B2GP-PLYP-D3(BJ)//ωB97X-D3(BJ) gives the gas-phase dissociative ionization e⁻ + Ti(NMe2) → Ti + NMe2⁺ + 2 e⁻ (remark: not checked against measurements; a ground state's spin is unsure; the ion is taken intact, though it has a lower isomer) a 0 K thermochemical threshold energy of 11.55 eV. HSE06 (partly with r2SCAN force constants) + T-matrix and Boltzmann transport gives Li on Ga's site in beta-Ga2O3 [C2/m] (tetrahedral Ga site, charge -2, no free-carrier scattering, 1e20 defects/cm³, averaged over directions) (remark: the same calculation in r2SCAN missed its lab check on dopants that give free carriers; the defect's scattering is probably a little low; the change in the bonds probably reaches beyond the atoms calculated) a κph at room temperature for a 20 nm phonon-boundary scattering length of 5.05 W/m-K, a κph at room temperature for a 100 nm phonon-boundary scattering length of 7.93 W/m-K and a κph at room temperature for a 1000 nm phonon-boundary scattering length of 11.9 W/m-K. RPBE on r2SCAN+rVV10 geometries gives single Fe atom on unsupported graphene with one V_C point defect (remark: the same calculation in r2SCAN+rVV10 missed its lab check) a binding energy at the global-minimum site with respect to the free atom, positive if bound of 6.26 eV and an energy at the most stable site relative to an adatom on the pristine sheet of -6.29 eV. r2SCAN+rVV10 gives polar orthorhombic (Pca21) ZrO2 with Sc on 12.5% of the cation sites and Ta on 12.5% of the cation sites (stress-free, one quasi-random Zr24Sc4Ta4O64 cell) a volume per cation site of 33.32 Å3 and a mean polar shift of the anions from ideal fluorite positions of 0.285 Å. HSE06 on r2SCAN geometries gives Ga-site-doped GaAs (F-43m) with 8.1×10²⁰ Sn atoms per cm³ (3.7% of that sublattice) (periodic array of neutral dopants, at the undoped r2SCAN lattice, no spin-orbit coupling) (remark: not checked against measurements) an electron Fermi energy (EF − Ec) from the unperturbed host band structure at the same carrier concentration of 0.765 eV and a rigid-band density of states at the Fermi level of the undoped host at the same electron concentration of 5.6e+21 per eV per cm³. ωB97X-D3(BJ) predicts that the HfI4 + SiH3 → HfI3 + SiH3I TS (abstraction, gas phase) (doublet path) has a breaking hafnium–iodine bond distance of 3.15 Å, a MBO(Hf–I) for the breaking bond of 0.39, a d(Si–I) of the forming bond of 2.47 Å and a BO_Mayer(Si–I) of the forming bond of 0.97. r2SCAN predicts that an La atom dissolved interstitially in amorphous Ga2O3 (charge +3, mean over cells' lowest sites) (remark: this method missed its lab check; a learned potential made the glass) has a distance from La to its nearest neighbor of 2.30 Å. HSE06 predicts that Co on Zn's site in wurtzite ZnO [P63mc] (charge +1, spin 2, about Cs symmetry, nucleus: Zn with 4 O at 1.96 to 2.02 Å, 3.24 Å from the atom with the most spin) (remark: the isotropic part lacks core polarization) has an a_iso(⁶⁷Zn) of 0.22 MHz and an axial hyperfine parameter b(⁶⁷Zn) (where A∥ = a + 2b) of 0.27 MHz. r2SCAN on HSE06 geometries predicts that the O_i defect in rutile SnO2 (charge +1, spin 1/2, about C1 symmetry, nucleus: O with 1 O at 1.31 Å and 2 Sn at 2.09 to 2.34 Å, part of the defect and with the most spin, mean of 2 alike) (remark: the sign means little, as η is near 1) has a ¹⁷O quadrupole coupling constant of -13.7 MHz. r2SCAN gives normal Zn-O bond near the interface of a-Al2O3 on a-InGa3Zn2O8 (1.6 Å into the amorphous InGa3Zn2O8 from interface 1, total charge 0, reaction: Zn-O + H2 → Zn-H + H-O) (remark: one path at one site in one model; only H's modes are counted; not checked against measurements) a ZPE correction to Ea,fwd with ordinary hydrogen (protium) of -0.051 eV, a zero-point vibrational energy (ZPVE) correction to the forward barrier height, deuterium case of -0.036 eV, a ZPE correction to the reverse activation energy (H) of -0.102 eV, a ZPE correction to the reverse activation energy (D) of -0.072 eV, a ZPE correction to ΔE_rxn with ordinary hydrogen (protium) of 0.052 eV and a ZPE correction to ΔE_rxn with D in place of H of 0.037 eV. PBEsol gives ZrO2 in the tetragonal P42/nmc phase with 12.5% tellurium substitution on the cation sublattice (stress-free, one quasi-random Zr28Te4O64 cell) (remark: not checked against measurements; the cell is held, and may deform if free) an ε∞ (mean) of 5.88. transition-state theory on r2SCAN+rVV10 gives the reaction [C4H9S]* + Hf(NEtMe)4 → NEtMe* + [C4H9S]Hf(NEtMe)3 (Hf(NEtMe)4 = tetrakis(ethylmethylamido)hafnium) at a full inhibitor layer of butanethiol (bound by BuSH → C4H9S* + ½ H2; 5.7 per nm²) on bare (0001) face of ruthenium (1.57 nm² cell, gas at 10 Pa) (remark: not checked against measurements; a surface atom is drawn up, over an unknown barrier; an inhibitor lifts off the surface, over an unknown barrier; from a constrained structure, not a true saddle; with estimated vibrations) a log10 of the first-order pre-exponential factor for reaction of the adsorbed species in s⁻¹ at 250 °C of 9.7 and a lg(k/s⁻¹) for the reaction starting from the adsorbed state, 250 °C of -63.3. CCSD(T)//ωB97X-D3(BJ) gives the gas-phase DEA reaction InH3(NH3) + e⁻ → InH2(NH3) + H⁻ (remark: not checked against measurements) a 0 K thermochemical threshold energy of 2.46 eV. ωB97X-D3(BJ) gives the vapor-phase conversion of Pt(PF3)3 into PtH(SiH3)(PF3)3 via SiH4 oxidative addition a q_Hirshfeld(Pt) in the product of 0.05 e. LAK + Boltzmann transport with a constant mean free path predicts that tetragonal Be12Nb [I4/mmm, No. 139] (r2SCAN structure) (remark: the same calculation in r2SCAN missed its lab check) has an apparent carrier concentration from the magnitude of the mean Hall coefficient at 295 K of 1.18 ×10²² cm⁻³ and a μH(295 K) per nm of mean free path of 3.31 cm²/(V s). PBE0-D3(BJ)//ωB97X-D3(BJ) predicts that an intermediate in the gas-phase ligand-exchange reaction ScBr3 + Al(CH3)3 → Sc(CH3)Br2 + Al(CH3)2Br (singlet, with both the old and the new bonds) (remark: not checked against measurements) has a 298 K enthalpy referenced to the isolated reactants of -145.2 kJ/mol. detailed balance with unit sticking on r2SCAN+rVV10//rev-vdW-DF2 predicts that adsorbed MoF5 on silicon-terminated MoSi2(10-11) (hexagonal polymorph) (remark: the same calculation in rev-vdW-DF2 missed its lab check on binding energies; the surface itself rearranges) has a log10(kd/s⁻¹) for desorption at 200 °C of -11.8, a log10(kd/s⁻¹) for desorption at 300 °C of -6.4 and a log10(kd/s⁻¹) for desorption at 400 °C of -2.7. optB88-vdW//rev-vdW-DF2 predicts that Ta(NH2)Cl5 on N-terminated ε-TaN(10-11) (remark: the same calculation in rev-vdW-DF2 missed its lab check; some starts fell apart, so it may be short-lived) has a formation energy relative to Ta(s), HCl(g), NH3(g) and H2(g) of -8.08 eV. PBEsol gives Sr4Zr3O10 (Ruddlesden-Popper) (stress-free, space group P21/c, the ideal Ruddlesden-Popper cell's axes a ≤ b, single domain at 0 K and fixed strain) (remark: not checked against measurements; the Ruddlesden-Popper cell can't hold tilts that may lower it) a b-axis large-signal dielectric constant κ for a ±1 MV/cm field swing of 34.2, an electric-field-induced polarisation in the b direction under 1 MV/cm of 2.94 μC cm⁻² and a stored energy density at 1 MV/cm along the b axis of 1.47 J/cm³. r2SCAN predicts that a substitutional nitrogen impurity (N_O) in an amorphous oxide of In and Ga in the atomic ratio 1:1 (charge +1, as N bonded to an O, with O bonded to In at 2.17 Å, In at 2.23 Å, and N bonded to Ga at 1.90 Å, Ga at 2.08 Å, In at 2.13 Å) (remark: a learned potential made the glass) has a bond length d(O-N) of 1.528 Å, a highest harmonic frequency from a partial Hessian of the defect atoms only of 773 cm^-1, a Bader charge on that O atom of -0.90 e and a Bader charge on that N atom of -0.92 e. r2SCAN gives P substituting for Ni at the Σ3 (112)[1-10] symmetric tilt grain boundary in NiAl with the CsCl structure (substituting on the most open Ni site, one solute atom per 0.80 nm²) (remark: not checked against measurements) a segregation energy relative to a substitutional site in bulk NiAl (negative = favorable segregation) of -0.11 eV. RPBE ΔSCF on r2SCAN+rVV10 geometries predicts that a Mo atom (bonded to 2 O and 2 Cl, and to O and Mo of the surface) of intact adsorbed MoO2Cl2 on p(2×1)-O/Mo(110) (0.5 ML, threefold hollow) (coverage 0.89 per nm²) (remark: not checked against measurements; partly dissociated, with a bond stretched by over 18%; less sure for a transition metal in a compound) has an EB(Mo 3d5/2) + Φ(adsorbate-free surface) − EB(Mo 3d5/2, Mo bonded to 2 O and 2 Cl in MoO2Cl2 gas) of -4.60 eV. ωB97M-V//ωB97X-D3(BJ) gives the reactant complex of the gas-phase abstraction Ta((CH3)3CN)(N(CH3)2)3 + H → Ta(CH3C(CH2)(CH3)N)(N(CH3)2)3 + H2 (doublet) (remark: not checked against measurements) a 298 K enthalpy referenced to the isolated reactants of -30.1 kJ/mol. HSE06//r2SCAN+rVV10 gives the originally bare (010) face of alpha-MoO3 after uptake of 5.4 HF molecules per square nanometer (1.29 nm² cell) (remark: a rebuilt layer, which a real surface needn't reach; the slab may be too thin) a vacuum level offset between the modified and unmodified surfaces (modified minus unmodified), referenced to the bulk-like region of the slab of -0.82 eV.